We ran r²SCAN on Zn<sub>6</sub>AgPtSr<sub>2</sub> (C2/m) and found that its main component V<sub>zz</sub> of the EFG tensor at Pt is -14.1 ×10²¹ V/m² and its η<sub>Q</sub>(Pt) is 0.07.
We ran r²SCAN on FePt (Pmma) and found that its main component V<sub>zz</sub> of the EFG tensor at Pt is -6.76 ×10²¹ V/m² and its η<sub>Q</sub>(Pt) is 0.74.
When Bi<sub>4</sub>Ni<sub>4</sub>Zr<sub>2</sub>Hf (I-42m) is calculated with GW (G₀W₀@r²SCAN), the computed smallest direct gap is 1.14 eV, the Z<sub>VBM</sub> is 0.75, the quasiparticle renormalization factor Z at the CBM is 0.72, the computed fundamental gap including spin–orbit effects is 0.59 eV and the computed min. direct gap (incl. SOC) is 0.97 eV.
When Cr2Ni3Rh3 (Pmmm) is calculated with r²SCAN with spin–orbit coupling, the m<sub>orb</sub>(Cr) for M ∥ c is -0.004 μ_B and the Cr orbital magnetic moment (spin quantization axis along b) is 0.003 μ_B.